At the LDA+U level, CuO (Cmce) (remark: doubtful) shows a density of states within about 0.2 eV of the Fermi level of 0.661 states/eV per atom.
At the PET-OMat-S+D3(BJ) (machine-learned potential) level, HgZn7Te8 (Pm, no. 6) (+3% biaxial strain in the (010) plane) shows an energy relative to the unstrained cell of 13.46 meV/atom and a mean in-plane stress, positive in tension of 2.482 GPa.
At the GFN1-xTB (tight binding) level, AlB4N5 (R3m) (remark: doubtful) shows a hole mass (harmonic mean over directions) of 2.751 m_e.
According to r2SCAN, TiNbN2 (P-6m2) (at 4 GPa) (remark: without LO-TO splitting) has a top optical phonon of 688 cm⁻¹.